First-principles data

crystal, space group, system, method, remark, base-10 logarithm of the number of vacancies per host atom needed to bind half of the fluorine atoms at 100 °C, base-10 logarithm of the number of vacancies per host atom needed to bind half of the fluorine atoms at 400 °C, base-10 logarithm of the number of vacancies per host atom needed to bind half of the fluorine atoms at 800 °C
Ti2CN, I41/amd, F trapped at a vacancy of N, PBEsol on rescaled r²SCAN geometries, "not checked against measurements; the lowest interstitial has a host atom off its site, which may take a high barrier to reach; in the undisturbed crystal it would dissolve less, bind to vacancies much more strongly and perhaps move faster", -60.4, -33.4, -20.9